| Compound | Symmetry | System | Theory | Remark | Quadrupole coupling eQVzz/h of ⁶⁹Ga [MHz] | Net spin on the atom (in its Voronoi cell) [electrons] |
|---|---|---|---|---|---|---|
| wurtzite GaN | P63mc | Ca on Ga's site next to Cd on Ga's site, charge +1, spin 3/2, about C1 symmetry, nucleus: Ga with 4 N at 1.91 to 1.94 Å, 5.45 Å from the atom with the most spin | DD-PBE0 on HSE06 geometries | a state with opposed spins is lower; the ground state is unsure | 10.0 | -0.005 |